Task: estimate the PBE in a virtual crystal result for strained W–4Re (glide component −1%, normal component +0.5%) (remark: counted from the easy core).
Answer: energy of the hard-core configuration 131 meV per b

Task: estimate the DFT-r2SCAN result for CoIrZnGa (F-43m).
Answer: density 12.65 g/cm3, signed distance to the hull of all other phases (positive above) 78 meV atom⁻¹, atomisation energy per atom 4.27 eV atom⁻¹ and D(EF) 0.32 per eV per atom